First-principles data

compound, case, functional, remark, ΔE‡ relative to the separated reactants [eV], energy barrier with respect to the adsorbed state [eV], "TS energy on the inhibited surface relative to that on the uninhibited surface, each at its best site [eV]", ΔE_rxn (separated reactants → adsorbed products) [eV], "overall reaction energy, separated reactants to separated products [eV]"
amorphous TiO2 with 4.1 OH per nm², "reaction O-H* + Ru(EtCp)2 → O-Ru(EtCp)* + EtCpH (Ru(EtCp)2 = bis(ethylcyclopentadienyl)ruthenium) at a full inhibitor layer of pyridine (bound by pyridine + H* → C5H6N*; 1.4 per nm²), 1.46 nm² cell", rev-vdW-DF2//r2SCAN+rVV10, not checked against measurements; one patch of a glass that a learned potential made; the reference layer relaxed to a lower form, 1.46, 2.29, 1.01, 0.70, 1.58